Simulation summary

Within DFT-HSE06, Cs2KRbPt2C4 (Cm) (-1% isotropic strain within the (010) plane) is found to have a calculated direct gap E_g,dir of 1.812 eV, an E_strained − E_unstrained of 2.837 meV/atom and a mean in-plane stress (negative in compression) of -1.673 GPa.
Within WC, barium strontium telluride (BaSrTe2) (R3m) is found to have a hole effective mass (harmonic mean over directions) of 0.338 m_e and a relative energy E_rel (reference: P4/mmm structure) of 37.39 meV/atom.
Within DFT-PBEsol, MgAgSn intermetallic (F-43m) is found to have a ρ(300 K) of 7.3 uOhm cm.
niobium gallium silicide (Nb4GaSi) (I422) was studied in MACE-MPA-0 (machine-learned potential), where its heat of formation equals -0.45 eV atom⁻¹.